Zn₅STe₄ (space group Imm2, #44), (100)-oriented surface, 6.3 Å slab
functional: hybrid DFT (HSE06)
ionization potential: 5.9 eV

Ga₂In₂Te₃S (space group Fmm2, #42)
functional: DFT (PBEsol)
formation energy per atom: -0.3 eV atom⁻¹